{"compound": "NbZr2B6", "space_group": "P6/mmm", "method": "r²SCAN", "lightness (L*)": 76, "color coordinate a*": -1, "yellowness (b*)": 1, "chroma C*": 1}
{"compound": "SnAg2YS4", "space_group": "P2/m", "method": "r²SCAN", "lightness (L*)": 61, "color coordinate a*": 7, "yellowness (b*)": 6, "chroma C*": 9}
{"compound": "Pd5AlSi", "space_group": "P4/mmm", "method": "r²SCAN", "lightness (L*)": 84, "color coordinate a*": -2, "yellowness (b*)": 2, "chroma C*": 3}
{"compound": "BiInAg", "space_group": "Immm", "method": "r2SCAN+rVV10", "lightness (L*)": 90, "color coordinate a*": -1, "yellowness (b*)": 3, "chroma C*": 3}
{"compound": "Al9CaSr4", "space_group": "R-3m", "method": "r²SCAN", "lightness (L*)": 80, "color coordinate a*": -2, "yellowness (b*)": -3, "chroma C*": 3}
{"compound": "AlZnAu4Mg2", "space_group": "R-3m", "method": "r²SCAN", "lightness (L*)": 92, "color coordinate a*": -3, "yellowness (b*)": -2, "chroma C*": 4}
{"compound": "CrB-type YSi", "method": "r²SCAN", "lightness (L*)": 70, "color coordinate a*": 3, "yellowness (b*)": -3, "chroma C*": 4}
{"compound": "Au2RhMg5", "space_group": "Pbam", "method": "r²SCAN", "lightness (L*)": 86, "color coordinate a*": 0.00, "yellowness (b*)": 3, "chroma C*": 3}
{"compound": "ZnCu4La2Si3", "space_group": "P-4m2", "method": "r²SCAN", "lightness (L*)": 73, "color coordinate a*": 3, "yellowness (b*)": -1, "chroma C*": 3}
{"compound": "TaTi3S8", "space_group": "R-3m", "method": "r2SCAN+rVV10", "lightness (L*)": 71, "color coordinate a*": -3, "yellowness (b*)": 23, "chroma C*": 24}
{"compound": "MnCoIrGa", "space_group": "F-43m", "method": "r²SCAN", "lightness (L*)": 77, "color coordinate a*": -2, "yellowness (b*)": 1, "chroma C*": 2}
{"compound": "AlGa2ZnCa", "space_group": "I-4m2", "method": "r²SCAN", "lightness (L*)": 80, "color coordinate a*": -6, "yellowness (b*)": -1, "chroma C*": 6}
{"compound": "AuRhMg2", "space_group": "Fm-3m", "method": "r²SCAN", "lightness (L*)": 76, "color coordinate a*": 11, "yellowness (b*)": -1, "chroma C*": 11}
{"compound": "IrGa2Sn", "space_group": "Cmcm", "method": "r²SCAN", "lightness (L*)": 78, "color coordinate a*": 1, "yellowness (b*)": 0.00, "chroma C*": 1}
{"compound": "Fe2PaB6", "space_group": "Immm", "method": "r²SCAN", "lightness (L*)": 79, "color coordinate a*": -3, "yellowness (b*)": 10, "chroma C*": 10}
{"compound": "Ir2RhTa3", "space_group": "P4/mmm", "method": "r²SCAN", "lightness (L*)": 77, "color coordinate a*": -3, "yellowness (b*)": -4, "chroma C*": 5}
{"compound": "Zr2Ir5AlB2", "space_group": "P4/mbm", "method": "r²SCAN", "lightness (L*)": 75, "color coordinate a*": -3, "yellowness (b*)": 2, "chroma C*": 3}
{"compound": "NaPdH2", "space_group": "P4/mmm", "method": "r²SCAN", "lightness (L*)": 81, "color coordinate a*": -16, "yellowness (b*)": 19, "chroma C*": 25}
{"compound": "Zn3Au9Mg2", "space_group": "C222", "method": "r²SCAN", "lightness (L*)": 90, "color coordinate a*": -1, "yellowness (b*)": 3, "chroma C*": 3}
{"compound": "ScW", "space_group": "P4/nmm", "method": "r²SCAN", "lightness (L*)": 76, "color coordinate a*": 4, "yellowness (b*)": 0.00, "chroma C*": 4}
{"compound": "Al8LaSr3", "space_group": "P3m1", "method": "r²SCAN", "lightness (L*)": 81, "color coordinate a*": 0.00, "yellowness (b*)": 0.00, "chroma C*": 1}
{"compound": "NbTaSi2As2", "space_group": "P4mm", "method": "r²SCAN", "lightness (L*)": 75, "color coordinate a*": 1, "yellowness (b*)": -4, "chroma C*": 5}
{"compound": "Sc6Ag5", "space_group": "Immm", "method": "r²SCAN", "lightness (L*)": 69, "color coordinate a*": 8, "yellowness (b*)": -1, "chroma C*": 8}
{"compound": "Y3Zr3IrTe2", "space_group": "P-62m", "method": "r²SCAN", "lightness (L*)": 74, "color coordinate a*": 3, "yellowness (b*)": 9, "chroma C*": 9}